We ran rev-vdW-DF2 on the splitting of surface-bound HCl into adsorbed chlorine and hydrogen atoms on Ni/Si-terminated NiSi(111) (remark: not checked against measurements) and found that its energy of reaction with all species adsorbed separately is -1.89 eV.
We ran RPBE//rev-vdW-DF2 on CH2_ads → CH_ads + H_ads on aluminum-terminated RuAl(100) (remark: not checked against measurements) and found that its energy of reaction with all species adsorbed separately is 0.60 eV.
We ran rev-vdW-DF2 on the reaction Mo((CH3)3CN)2(N(CH3)2)2* + H* → Mo((CH3)3CN)2(N(CH3)2)* + HN(CH3)2* on Mo/N-terminated β-Mo2N(001) (remark: this method puts whole depositions too far uphill; the program warned about an electronic state) and found that its energy of reaction with all species adsorbed separately is -0.07 eV.
We ran RPBE//rev-vdW-DF2 on the reaction CCO* → C2* + O* on Rh(211) (remark: not checked against measurements) and found that its energy of reaction with all species adsorbed separately is 0.25 eV.
When the reaction Al(CH3)2* + MoOCl4* → Al(CH3)2Cl* + MoOCl3* on Mo(110) is calculated with optB88-vdW//rev-vdW-DF2 (remark: this method puts whole depositions too far uphill), the energy of reaction with all species adsorbed separately is -0.65 eV.
When the reaction O-[C6H11]* + Ru(EtCp)2 → O-Ru(EtCp)* + [C6H11]EtCp (Ru(EtCp)2 = bis(ethylcyclopentadienyl)ruthenium) at a full inhibitor layer of 3-hexyne (bound by hexyne + H* → C6H11*; 2.7 per nm²) on a-TiO2 (4.1 OH/nm²) (1.46 nm² cell) is calculated with HSE06-D3(BJ)//r2SCAN+rVV10 (remark: not checked against measurements; one patch of a glass that a learned potential made; the separated products may be too high), the net reaction energy with reactants and products at infinite separation is 2.00 eV.
We ran r2SCAN+rVV10//rev-vdW-DF2 on Ti(CH3)Cl3* -> Ti(CH3)Cl2* + Cl* on γ-TiAl(110) with Al termination (remark: this method puts whole depositions too far uphill; the energy of spin polarization is rev-vdW-DF2's; the slab's lower magnetic state isn't used) and found that its energy of reaction with all species adsorbed separately is 0.57 eV.
When Al(iPr-amd)Cl2* dissociation on Al/Ni-terminated NiAl(110) (forming AlCl2* + iPr-amd*) (iPr-amd: N,N'-diisopropylacetamidinate) is calculated with r2SCAN+rVV10//rev-vdW-DF2 (remark: this method puts whole depositions too far uphill), the energy of reaction with all species adsorbed separately is 0.09 eV.
When the reaction SiMe2(nBu)(NMe2) → C8H20NSi* + H* (by C-H scission; SiMe2(nBu)(NMe2) = butyl(dimethylamino)dimethylsilane) on bare Cu(111) (1.48 nm² cell) is calculated with rev-vdW-DF2//r2SCAN+rVV10 (remark: not checked against measurements), the ΔE, separated reactants → adsorbed products, annealed surface is -0.41 eV.
We ran rev-vdW-DF2 on the elementary step Mo(PF3)* → Mo* + PF3* on the Si-terminated (112) surface of the tetragonal polymorph of MoSi2 (remark: this method puts whole depositions too far uphill) and found that its energy of reaction with all species adsorbed separately is 1.21 eV.
When the CHCHCHCHCCHCHCH* fragmentation step giving CHCHCHCHC* + CHCHCH* on a θ-CuAl2(001) slab terminated by Al is calculated with r2SCAN+rVV10//rev-vdW-DF2 (remark: not checked against measurements), the energy of reaction with all species adsorbed separately is 0.13 eV.
When the reaction Si-H + H2 → Si-H + H2 of one molecule with one Si-H bond in amorphous Si36N22C28H54 (SiCN:H, [H] = 39 at.%) (lowest found in a search over such bonds) is calculated with rev-vdW-DF2 on r2SCAN+rVV10 geometries (remark: the same calculation in r2SCAN+rVV10 missed its lab check on reaction energies; the glass is a bond-switching model; an exchange, so it measures only a rearrangement of the glass), the E_products − E_reactants (free molecule and empty glass as reactants, byproduct removed to the gas phase) is -0.45 eV.
We ran optB88-vdW//r2SCAN+rVV10 on the reaction HfCp(NMe2)3 → C11H22HfN3* + H* (by C-H scission; HfCp(NMe2)3 = (cyclopentadienyl)tris(dimethylamido)hafnium) at a full inhibitor layer of C6H6 (bound by C6H6 → C6H6*; 2.5 per nm²) on Ru(0001) (clean surface) (1.57 nm² cell) (remark: not checked against measurements; includes a rearrangement of the surface; the inhibitors move aside, over an unknown barrier) and found that its reaction energy from the separated reactants to the adsorbed products is -0.05 eV.
We ran HSE06-D3(BJ)//r2SCAN+rVV10 on the reaction O-H* + Ru(EtCp)2 → O-Ru(EtCp)* + EtCpH (Ru(EtCp)2 = bis(ethylcyclopentadienyl)ruthenium) at a full inhibitor layer of trimethoxy(propyl)silane (bound by Si(nPr)(OMe)3 + H* → SiC5H13O2* + CH4O; 1.6 per nm²) on amorphous Ta2O5 with 4.7 OH per nm² (1.27 nm² cell) (remark: not checked against measurements; one patch of a glass that a learned potential made; the separated products may be too high; the slab has a lower form) and found that its net reaction energy with reactants and products at infinite separation is 1.67 eV.
When the reaction C6H6N* + H* → aniline at a full inhibitor layer of aniline (bound by aniline + OH* → C6H6N* + H2O; 4.2 per nm²) on amorphous HfO2 with 6.7 OH per nm² (1.19 nm² cell) is calculated with HSE06-D3(BJ)//r2SCAN+rVV10 (remark: r2SCAN+rVV10 missed its lab check on layers' densities and losses; one patch of a glass that a learned potential made; other bonds change too), the E_rxn, separated final state is 1.26 eV and the energy required to desorb the gaseous product is 1.62 eV.
We ran RPBE//r2SCAN+rVV10 on the reaction GeH2* → Ge* + H2(g) (elimination from an adsorbed fragment; the group's H leaves with one of its own H atoms) bridging the two atoms of one dimer (Ge and Ge) on otherwise H-covered Si(001)-2×1, with its top layer of Ge (2.36 nm² cell) (remark: not checked against measurements) and found that its E_rxn to fully separated products is 0.33 eV.
When the reaction SbH3(g) → SbH2* + H* (dissociative adsorption) at two neighbouring rebonded atoms at a step's foot (bare Si and bare Si) on Si(001)-(2×1):H surface with SB steps of the rebonded type, bare only at the reaction site (4.73 nm² cell) is calculated with rev-vdW-DF2//r2SCAN+rVV10 (remark: not checked against measurements), the reaction energy with the separated reactants as the zero of energy, to the product is -2.83 eV.
We ran rev-vdW-DF2//r2SCAN+rVV10 on the reaction C4H12NOSi* + H2O → C4H13NOSi + OH* at a full inhibitor layer of bis(dimethylamino)dimethylsilane (bound by SiMe2(NMe2)2 + H* → SiC4H12N* + C2H7N; 1.4 per nm²) on Cu2O(100) with 5.6×10¹⁴ cm⁻² bridging OH (copper native oxide model) (1.43 nm² cell) (remark: r2SCAN+rVV10 missed its lab check on layers' densities and losses) and found that its reaction energy from the separated reactants to the adsorbed products is 0.76 eV, its net reaction energy with reactants and products at infinite separation is 0.71 eV and its energy required to desorb the gaseous product is -0.04 eV.
We ran optB88-vdW//rev-vdW-DF2 on the reaction Al(CH3CH(CH2)CH3)3* → Al(CH3CH(CH2)CH3)2* + CH3CH(CH2)CH3* on Al-terminated Al3Ta(110) (remark: this method puts whole depositions too far uphill) and found that its energy of reaction with all species adsorbed separately is -0.27 eV.
When the reaction CH2NCH* → CHNCH* + H* on Si-terminated CoSi2(111) is calculated with optB88-vdW//rev-vdW-DF2 (remark: not checked against measurements), the energy of reaction with all species adsorbed separately is 0.11 eV.
We ran r2SCAN+rVV10//rev-vdW-DF2 on MoF4_ads → MoF3_ads + F_ads on silicon-terminated Mo3Si(110) (remark: this method puts whole depositions too far uphill; a bond is so stretched that an adsorbate may be little more than its pieces) and found that its energy of reaction with all species adsorbed separately is -0.43 eV.
When the reaction CH3CHC(O)CHCHCHC* + O* → CH3CHC(O)CCHCHC* + OH* on Ir(111) is calculated with RPBE//rev-vdW-DF2 (remark: not checked against measurements), the energy of reaction with all species adsorbed separately is 0.32 eV.
We ran rev-vdW-DF2 on the reaction NH3* + I* → NH2* + HI* on Si-terminated TaSi2(10-12) (remark: not checked against measurements; the surface itself rearranges) and found that its energy of reaction with all species adsorbed separately is 0.98 eV.
We ran r2SCAN+rVV10 on the reaction B-N + NH3 → B-NH2 + H-N of one molecule with one B-N bond in amorphous SiBCN with 8% H (modelled as Si28B24N54C8H10) (at one 1.58 Å bond picked as typical, with the attacked B bonded to 3 N, and the leaving N to 3 B and 1 Si at angles of 103°, 106° and 136° to the bond) (remark: this method missed its lab check on reaction energies; the glass is a bond-switching model; other bonds change too; this glass's gap and easiest reactions may be those of defects) and found that its energy of the product minus that of the free molecule plus the empty glass is 0.44 eV.
We ran RPBE//rev-vdW-DF2 on the decomposition of chemisorbed or physisorbed CHCNCH to surface-bound CHCNC and H on Al/Ir-terminated IrAl(110) (remark: not checked against measurements) and found that its energy of reaction with all species adsorbed separately is 0.13 eV.
We ran rev-vdW-DF2 on RhCl2* -> RhCl* + Cl* on RhSi(011) with the MnP structure, Si-terminated, in the b < a < c setting (remark: this method puts whole depositions too far uphill) and found that its energy of reaction with all species adsorbed separately is -0.42 eV.
When the fragmentation of adsorbed Ni(CH2CHCH2)(CH2CHCH) into Ni(CH2CHCH2) and CH2CHCH adspecies on Si-terminated NiSi2(111) is calculated with RPBE//rev-vdW-DF2 (remark: this method puts whole depositions too far uphill), the energy of reaction with all species adsorbed separately is -0.62 eV.
When the reaction Si-N + HF → Si-F + H-N of one molecule with one Si-N bond in amorphous-phase Hf2Si2O5N2 (at one 1.7 Å bond picked as typical, with the attacked Si bonded to 2 O and 2 N, and the leaving N to 3 Si at angles of 122° and 123° to the bond) is calculated with PBE0-D3(BJ) on r2SCAN+rVV10 geometries (remark: the same calculation in r2SCAN+rVV10 missed its lab check on reaction energies; a learned potential made the glass; the search is unsure in glasses with a metal; the attacked bond doesn't fully break), the energy of the product minus that of the free molecule plus the empty glass is -0.18 eV.
When the reaction Si-Si + H2 → Si-H + H-Si of one molecule with one Si-Si bond in a-SiC:H with 42 at.% H (modeled as Si40C44H60) (at one 2.4 Å bond picked as typical, with the attacked Si bonded to 3 C and 1 Si, and the leaving Si to 1 H, 1 C and 2 Si at angles of 106°, 107° and 115° to the bond) is calculated with rev-vdW-DF2 on r2SCAN+rVV10 geometries (remark: the same calculation in r2SCAN+rVV10 missed its lab check on reaction energies; the glass is a bond-switching model), the energy of the product minus that of the free molecule plus the empty glass is 1.01 eV.
When the reaction Ta(N(CH3)2)3(NH2)* → Ta(N(CH3)2)2(NH2)* + N(CH3)2* on N-terminated ε-TaN(10-11) is calculated with RPBE//rev-vdW-DF2 (remark: this method puts whole depositions too far uphill), the energy of reaction with all species adsorbed separately is -0.97 eV.
When the reaction O-H* + HfCl4 → O-HfCl3* + HCl at a full inhibitor layer of bis(dimethylamino)dimethylsilane (bound by SiMe2(NMe2)2 + H* → SiC4H12N* + C2H7N; 2.1 per nm²) on a-SiO2 (4.1 OH/nm²) (1.45 nm² cell) is calculated with ωB97M-V//r2SCAN+rVV10 (remark: not checked against measurements; one patch of a glass that a learned potential made; the slab has a lower form), the reaction energy from the separated reactants to the adsorbed products is -1.09 eV and the net reaction energy with reactants and products at infinite separation is -0.59 eV.
When TiCl4* + AlI2* -> AlClI2* + TiCl3* on Al-terminated Al3Ti (110) is calculated with optB88-vdW//rev-vdW-DF2 (remark: this method puts whole depositions too far uphill), the energy of reaction with all species adsorbed separately is 0.29 eV.